Simulation summary

transition-state theory on PBEsol with r2SCAN+rVV10's prefactor predicts that one Al adatom at the triangular-microfaceted B step of the Au(111) surface (remark: the same calculation in r2SCAN+rVV10 missed its lab check on barriers; the adatom is metastable, as it's lower once it enters or rearranges the surface; only a scale, as the barrier is under 3 kT) has a rate per path of hopping on the terrace (250 °C) of 3e+11 s⁻¹ and a rate per path of hopping on the terrace (400 °C) of 5.2e+11 s⁻¹.
optB88-vdW on rev-vdW-DF2 geometries predicts that an ordered monolayer of the amine C8H19N (R-NH2 → RNH2*, R = octyl) on adsorbate-free β-phase Mo$_{2}$N(001) (5.54 molecules per square nanometre, with 1 in the computational cell) (remark: not checked against measurements; r2SCAN+rVV10's magnetism here may be an artefact; the uncoated surface has a lower, rebuilt form) has a reaction energy per molecule (from the uncoated surface and the gas, negative if favourable) of -1.92 eV.
r2SCAN on r2SCAN+rVV10 geometries predicts that a surface O atom (bonded to 3 Ru, and to Nb of the adsorbate; 0.1 Å above the adsorbate-free surface's top heavy atom) beside intact adsorbed NbCl5 on Ru(0001)-(2×2) with 0.25 ML of O in hcp sites (surface coverage 0.99 nm⁻²) has a Bader charge of O (ground state) of -1.01 e and a Bader charge of O (with the core hole, counting its charge) of -0.72 e.
binary-encounter-Bethe (BEB) theory on G0W0 levels//ωB97X-D3(BJ) gives gaseous MgClBr (name: bromochloromagnesium) (remark: not checked against measurements) a total electron-impact ionization cross section at 12 eV of 0.306 Å², a total electron-impact ionization cross section at 15 eV of 2.29 Å², a total electron-impact ionization cross section at 20 eV of 5.10 Å², a total electron-impact ionization cross section at 30 eV of 8.31 Å², a total electron-impact ionization cross section at 50 eV of 10.3 Å² and a total electron-impact ionization cross section at 70 eV of 10.3 Å².
GGA-PBEsol gives F atoms randomly occupying interstitial sites in CuAl$_{2}$ (I4/mcm) (concentration of 2.9 per 100 host sites) a density of states at the Fermi level of 0.33 states/(eV atom).
harmonic transition-state theory on RPBE//rev-vdW-DF2 predicts that the reaction SiH2I2* → SiHI2* + H* on Si-terminated PtSi(011) (axes b < a < c) precovered with 6.3 I per nm² (1.58 nm² cell) (remark: the surface itself rearranges; the reactant is unbound in this method, so this means little) has a log10 of the forward rate constant in s⁻¹ (200 °C) of -21.0, a log10 of the forward rate constant in s⁻¹ (300 °C) of -15.1 and a log10 of the forward rate constant in s⁻¹ (400 °C) of -11.0.
HSE predicts that Ni at the Al position (Ni$_{\mathrm{Al}}$) in alpha-Al$_{2}$O$_{3}$ (charge -2, spin 1/2, about C1 symmetry, nucleus: Ni with 4 O at 1.97 to 2.24 Å, part of the defect and with the most spin) has a net spin on the atom (in its Voronoi cell) of 0.946 electrons, a net s spin on the atom (in its PAW sphere) of 0.005 electrons, a net p spin on the atom (in its PAW sphere) of 0.004 electrons and a net d spin on the atom (in its PAW sphere) of 0.931 electrons.
rev-vdW-DF2 predicts that Ru in place of one Ta atom 0.9 Å below the N-terminated ε-TaN(10-11) surface has a height of Ru above the clean surface's top atoms of -1.12 Å, a displacement of Ru from the lattice site of 0.32 Å, a distance from Ru to the nearest N of 2.02 Å, a distance from Ru to the nearest Ta of 2.54 Å, a Bader charge of Ru of 0.21 e and a largest displacement of a host atom of 0.10 Å.
HSE06 on r2SCAN geometries gives an O atom (bonded to 1 In and 2 Ga; 3.31 Å from the defect) at interstitial H (charge -1; as a hydroxyl; nearest metals Ga at 2.6 Å, Ga at 2.6 Å, Ga at 2.7 Å, Ga at 2.8 Å and Ga at 3.0 Å) in amorphous In-Ga mixed oxide with a molar In-to-Ga ratio of 1:5 (remark: such values missed their lab check; a learned potential made the glass; metals trap two of the electrons, and in HSE06 such forms are almost never as stable as charge +1; includes a lasting rearrangement of the glass) a quadrupole coupling C_Q of ¹⁷O of 6.22 MHz.
r²SCAN gives an O atom (bonded to 1 In and 2 Ga; 2.21 Å from the defect) at interstitial H (charge +1; as a hydroxyl; nearest metals Ga at 2.3 Å, Ga at 2.4 Å, In at 2.8 Å, Ga at 3.0 Å and Ga at 3.0 Å) in amorphous In-Ga oxide (In:Ga = 1:2) (remark: not checked against measurements; a learned potential made the glass; without the cell's charged background, about 0.2 eV higher per unit of positive charge; with the core hole its sign may differ) an initial-state O 1s binding-energy shift (relative to its element's mean in the defect-free film) of 0.67 eV and an initial-state O 1s binding-energy shift (relative to the same atom without the defect) of 0.18 eV.
binary-encounter-Bethe (BEB) theory on G0W0 levels//ωB97X-D3(BJ) predicts that gaseous Mo(NtBu)(OH) (name: (tert-butylimido)(hydroxo)molybdenum) (remark: not checked against measurements) has a peak total electron-impact ionization cross section of 22.2 Å² and an electron energy at the peak of the ionization cross section of 74 eV.
optB88-vdW//rev-vdW-DF2 predicts that dissociation of adsorbed SiCl$_{4}$ into SiCl$_{3}$* and Cl* on the Ru/Si-terminated (110) surface of CsCl-type RuSi at an O precoverage of 12.3 nm⁻² (surface cell area 0.97 nm²) (remark: the same calculation in rev-vdW-DF2 missed its lab check on clean surfaces' barriers; the layer has a lower arrangement that the search missed; the surface itself rearranges; counts from the reactant's rearranged layer; the search may have missed a lower arrangement of the layer; may include a further rebuilding of the surface; only an estimate, as no saddle converged; DFT didn't follow the whole path; the clean surface's value is doubtful) has an energy of the transition state less that on the clean surface, both relative to the gas of 1.29 eV.